compound; space group; system; method; remark; result
amorphous Ga-Zn oxide (Ga:Zn = 1:5); -; "Zn atom (neighbours O at 1.90, 1.93, 1.98 and 2.02 Å; nearest metal Zn at 2.73 Å; 4.25 Å from the defect) at an O vacancy (charge +1; the missing O was bonded to 1 Ga and 3 Zn; nearest metals Ga at 1.7 Å, Zn at 1.8 Å, Zn at 2.8 Å, Zn at 2.8 Å and Zn at 3.1 Å)"; r2SCAN; "a learned potential made the glass; this form is never the stable one in HSE06"; "s-channel spin population in the atom's projector augmented-wave sphere 0.004 electrons; p component of the local spin magnetization in the PAW sphere 0.004 electrons; d-orbital spin population in the atom's PAW sphere 0.002 electrons"
gas-phase dissociation NHiPr⁺ (rearranged) → MeCH=NH + CH3⁺; -; parent molecule: isopropylaminyl radical; ωB97M-V//ωB97X-D3(BJ); not checked against measurements; D(0 K) 5.67 eV
Al(CH3)Cl* → Al(CH3)* + Cl* on the Al-terminated RuAl(100) surface; -; -; harmonic transition-state theory on r²SCAN+rVV10//rev-vdW-DF2; the same calculation in rev-vdW-DF2 missed its lab check on barriers; "log10 of the rate constant of the forward reaction in s⁻¹ at 200 °C 5.4; log10 of the rate constant of the forward reaction in s⁻¹ at 300 °C 6.8; log10 of the rate constant of the forward reaction in s⁻¹ at 400 °C 7.7; log10 of the backward rate constant in site⁻¹ s⁻¹ at 300 °C and unit coverages 12.5"
MgO; Fm-3m; As on Mg's site, charge +1, no free-carrier scattering; r²SCAN + T-matrix and Boltzmann transport; "this method missed its lab check on dopants that give free carriers; the defect's scattering is probably a little low"; "lattice thermal conductivity κ_L (300 K, 1e17 defects/cm³) 53.8 W/(m K); lattice thermal conductivity at 300 K for a defect concentration of 1 × 10¹⁸ cm⁻³ 53.6 W/(m K); phonon contribution to the thermal conductivity at 300 K with 1 × 10¹⁹ defects per cm³ 52.2 W/(m K); lattice contribution to the thermal conductivity at 300 K with 1 × 10²⁰ defects per cm³ 43.1 W/(m K); lattice thermal conductivity κ_L (300 K, 1e21 defects/cm³) 22.1 W/(m K)"
gas-phase reaction Sc(MeCp)3 + NH3 → Sc(MeCp)2(NH2) + MeCpH; -; -; ωB97M(2)//PBE0-D3(BJ); not checked against measurements; enthalpy change of the reaction at 298 K 20.3 kJ/mol
Co at the Σ7 (321)[-111] STGB of bcc W; -; substituting on the most compressed W site, one solute atom per 0.94 nm²; r2SCAN; this method missed its lab check; E_seg vs. substitutional solute in bulk W (E_seg < 0: segregation favored) -0.99 eV
isolated neutral S–Ti atom pair; -; lowest electronic state found, relative to the separate atoms; scalar-relativistic MP2; not checked against measurements; "E_int at R = 1 Å 69.01 eV; E_int at R = 1.1 Å 42.95 eV; E_int at R = 1.2 Å 27.59 eV; E_int at R = 1.3 Å 16.64 eV; E_int at R = 1.4 Å 8.673 eV; E_int at R = 1.5 Å 3.338 eV"
the gas-phase dissociative ionization e⁻ + Mn(O2CH)2 → Mn(O2CH) + O2CH⁺ (rearranged) + 2 e⁻; -; -; r²SCAN-D4//ωB97X-D3(BJ); not checked against measurements; thermochemical threshold at 0 K 12.35 eV
cyclo[CCHCHCHCH] adsorbed on Rh(111) precovered with 9.9 O per nm²; -; 1.01 nm² cell; r²SCAN+rVV10//rev-vdW-DF2; "the same calculation in rev-vdW-DF2 missed its lab check on clean surfaces; the layer rearranges into a higher form than its reference, and a lower one may exist; the search may have missed a lower arrangement of the layer; the slab's lower magnetic state isn't used"; "E_form using CH4 gas and H2 gas as references 6.71 eV; shift in adsorption energy vs. the clean surface (positive if weaker) 1.41 eV"
a free-standing (101) film of 10 cation layers cut from tetragonal (P42/nmc) HfO2; -; indexed on a 3.6 × 3.6 × 5.2 Å cell, bare; r²SCAN+rVV10; "not checked against measurements; the k-mesh can miss a band edge"; "mean ionization potential (IP) of the top and bottom surfaces 7.15 eV; average electron affinity (EA) of the top and bottom surfaces 2.42 eV; calculated E_g (counting any surface states) 4.73 eV"
the aqueous cleavage of the Ge-Sn bond of GeF3-SnH3 (a cluster model of GeSn) by HF; -; 3 further explicit waters, etchant at 1 mol/L, associative path; ωB97M-V/SMD//B3LYP-D4; this method missed its lab check; "gas-phase electronic contribution to the activation free energy at 25 °C 144.7 kJ/mol; implicit solvation contribution to the free energy barrier at 25 °C -16.1 kJ/mol; zero-point vibrational energy (ZPVE) contribution to the Gibbs energy of activation at 25 °C 3.7 kJ/mol; thermal enthalpy term in the activation free energy at 25 °C -3.2 kJ/mol; entropy correction (-TΔS) to the Gibbs activation energy at 25 °C 58.5 kJ/mol"
zinc-blende GaAs; F-43m; Ta on Ga's site, neutral, 2 unpaired electrons, 1e20 defects/cm³; r²SCAN + T-matrix and Boltzmann transport; "this method missed its lab check; leaves out scattering by the defect's spin or reorientation"; "κ_lat at 300 K with the defects modeled as pure mass disorder 27.0 W/(m K); lattice thermal conductivity κ_L at 300 K including only the force-constant perturbation of the defect 33.2 W/(m K)"
reaction Al(CH3CH(CH2)CH3)* + H* → Al* + CH3CH(CH3)CH3* on Al-terminated Al3Ta(110); -; -; harmonic transition-state theory on optB88-vdW//rev-vdW-DF2; the same calculation in rev-vdW-DF2 missed its lab check on barriers; log10 of the backward rate constant in site⁻¹ s⁻¹ at 300 °C and unit coverages -4.5
decomposition of surface-bound CH2C(C)C(C)CH2O to surface-bound CH2C(C)C(C)CH2 and oxygen adatom on Ru(0001); -; -; r²SCAN+rVV10//rev-vdW-DF2; the same calculation in rev-vdW-DF2 missed its lab check; transition-state energy relative to the adsorbed reactant 0.57 eV
Si(111) covered by 1 ML H (one per top Si atom); -; etch step (*Si)SiBr3 → *SiBr + SiBr2(g) (SiBr2 leaving), 1.15 nm² cell; ωB97M-V//r²SCAN+rVV10 with a CCSD(T) cluster correction; not checked against measurements; ΔE_r for forming the adsorbed products, before they desorb 1.46 eV
amorphous SiO2 with 4.1 OH/nm²; -; "reaction O-[C4H12NSi]* + Zr(NMe2)4 → O-Zr(NMe2)3* + [C4H12NSi]NMe2 (Zr(NMe2)4 = tetrakis(dimethylamido)zirconium) at a full inhibitor layer of bis(dimethylamino)dimethylsilane (bound by SiMe2(NMe2)2 + H* → SiC4H12N* + C2H7N; 2.1 per nm²), less one molecule per cell,, 1.45 nm² cell"; r²SCAN+rVV10; "not checked against measurements; one patch of a glass that a learned potential made; the reference layer relaxed to a lower form; the slab has a lower form"; "E_TS − E(separated reactants) 0.50 eV; activation barrier from the adsorbed state 1.28 eV; ΔE_rxn (separated reactants → adsorbed products) -0.95 eV; net reaction energy with reactants and products at infinite separation -0.38 eV"
amorphous InGaZnO4 of low density (5.53 g/cm³); -; "Zn atom (bonded to 4 O; 2.49 Å from the defect) at interstitial H (charge -1; as H on metal; nearest metals Zn at 1.8 Å, In at 1.9 Å, Zn at 2.5 Å, Ga at 2.8 Å and In at 3.1 Å)"; r2SCAN; "not checked against measurements; a learned potential made the glass; usually not the lowest form at this charge; without the cell's charged background, about 0.2 eV higher per unit of positive charge; with the core hole its sign may differ"; "initial-state contribution to the Zn 1s binding energy shift from the average over Zn atoms in the defect-free film -0.73 eV; Zn 1s binding energy shift in the initial-state approximation, relative to the same atom without the defect -0.10 eV"
Be-substituted Zn0.67Mg0.33O in the layered hexagonal phase, kept flat, with Be at 8.33% cation-site occupancy; -; stress-free, one quasi-random Zn28Mg16Be4O48 cell; r²SCAN+rVV10; -; "mean q_B(Zn) 1.30 e; mean q_B(Mg) 1.74 e; mean q_B(Be) 1.77 e; mean q_B(O) -1.49 e"
rutile TiO2 with 2 Ga for Ti and 1 O vacancy in 8 formula units; -; lowest arrangement found, (101) film clamped to the lattice of MoO2, space group P1, the ideal rutile cell's axes; PBEsol; "the same calculation in r2SCAN+rVV10 missed its lab check; for one orientation of the dopants; r2SCAN+rVV10 missed a lab check of how strain shifts anatase's soft mode; undoped rutile TiO2 comes out much too soft"; "frequency of the soft mode polarized along a 85 1/cm; polar soft-mode frequency ω_SM along b 71 1/cm; ω_soft (E ∥ c) 125 1/cm; soft-mode fraction of the ionic dielectric tensor component ε_ion,aa 0.14; fractional soft-mode contribution to ε_ion along b 0.34; relative weight of the soft mode in the phonon part of the permittivity (E ∥ c) 0.33"
gaseous 1-isopropylcyclopentadiene (iPrCpH); -; "C atom (bonded to H and 2 C; C-C 1.35 to 1.50 Å), isolated molecule"; r²SCAN ΔSCF on r²SCAN+rVV10 geometries; -; "C 1s core-electron binding energy (CEBE) relative to vacuum after calibration to a single measured line 289.63 eV; C 1s binding energy shift relative to C bonded to 4 H in gas-phase CH4 -1.21 eV; C 1s binding-energy shift excluding final-state relaxation, relative to C coordinated to 4 H in gaseous CH4 0.35 eV; screening contribution to the C 1s binding energy shift with respect to C bound to 4 H atoms in gaseous CH4 -1.56 eV"
bcc niobium; -; substitutional Si atom (Si_{Nb}); PBEsol; "this method makes the host too soft in shear; this method missed its lab check"; "formation energy relative to the unstrained crystal at -1.5% hydrostatic volume strain -94 meV; formation energy relative to the unstrained crystal at +1.5% hydrostatic volume strain 90 meV; formation energy relative to the unstrained crystal at -2% biaxial strain in the (110) plane -70 meV; formation energy relative to the unstrained crystal at +2% biaxial strain in the (110) plane 64 meV; change in defect formation energy at -1% strain under uniaxial stress along [100] -23 meV; change in defect formation energy at +1% strain under uniaxial stress along [100] 14 meV"
the reaction AlH(CH3)2* + TiI4* → AlH(CH3)2I* + TiI3* on Al-terminated Al3Ti(110); -; -; r²SCAN+rVV10//rev-vdW-DF2; "the same calculation in rev-vdW-DF2 missed its lab check; may include the slab's own magnetism"; E_act vs. separately adsorbed reactants 0.15 eV
monoclinic ZrO2; P21/c; Te on O's site, on the O site with 4 Zr neighbours at a mean 2.21 Å, net spin 0 μB at charge +6 and 1 μB at charge +5; HSE06; "it has rearranged away from the named sites; one charge is never the lowest (negative U); an unsure charge correction"; "E(+5/+6) - E_VBM 1.50 eV; E_CBM - E(+5/+6) 3.79 eV"
amorphous oxide with a metal composition of In:Ga:Zn = 4:1:1; -; In atom (bonded to 5 O at 2.06 to 2.21 Å), defect-free, quenched sample 4; HSE06 on r²SCAN geometries; "such values missed their lab check, which had only other elements; a learned potential made the glass"; nuclear quadrupole interaction constant C_Q(¹¹⁵In) 57 MHz